Calculated properties

Crystal  Symmetry  System  Theory  Remark  Result
CuO  P42/mmc  +1.6% biaxial strain in the (001) plane  r2SCAN  -  DOS within ~0.2 eV of E$_{F}$ 0.530 states/eV per atom; mean Fermi speed 3.109 10⁵ m/s; strain energy per atom 3.139 meV atom⁻¹; average in-plane normal stress (+ tensile, − compressive) 3.156 GPa
Ru$_{3}$Sb  #221  -  PBEsol  doubtful  mean Fermi speed 2.329 10⁵ m/s